Simulation summary

Formula & Symmetry & Theory & Remark & Result \\
\hline
ScTi2O4 & Cmmm & PBEsol & - & formation energy from the elements -3.0 eV atom⁻¹ \\
monoclinic Li5Ta6Se12 & Cm, #8 & r²SCAN & - & formation energy from the elements -1.1 eV atom⁻¹ \\
tetragonal NaTa2In & P4/nmm, #129 & PBEsol & - & formation energy from the elements 0.1 eV atom⁻¹ \\
(111) cubic Re2FeNi12Ir8B6 surface & Fm-3m, #225 & PET-MAD & - & non-dissociative H2O adsorption energy for structures optimised and evaluated with a machine-learning interatomic potential -0.74 eV \\
monoclinic CaSc4In2S8 & C2/m, #12 & r²SCAN+rVV10 & - & mean specific surface energy of the Wulff polyhedron 0.39 J/m^2; relative area of the most exposed facet family in the Wulff construction 55 %; flatness of the Wulff construction 2.72; elongation of the equilibrium crystal shape 1.12; Wadell sphericity of the Wulff polyhedron 0.74; formation energy E_f of 5 nm NPs -1.793 eV atom⁻¹ \\
rhombohedral Li13W15N28 & R3, #146 & r²SCAN & - & volumetric mass density 10.01 g/cc; E_compound − E_competing phases 58 meV/atom; cohesive energy per atom 5.64 eV atom⁻¹; Fermi-level density of states 0.38 per eV per atom \\
monoclinic Co16Al15B & P2/c, #13 & r²SCAN & - & average volume per atom 11 Å³ per atom \\
(01-1) triclinic Al6F19 surface & P1, #1 & r²SCAN & perhaps lowered by a distortion & surface formation energy 0.9 J/m^2 \\